DFT results

According to DFT (r2SCAN), the (100) face of monoclinic Pt3Au2Cu4 (C2/m, #12) (4.0 Å thick) has a work function Φ of 4.82 eV.

At the hybrid DFT (HSE06) level, the (001) face of tetragonal Zr8Bi (I4/mmm, #139) (8.4 Å thick) shows a work function Φ of 3.51 eV.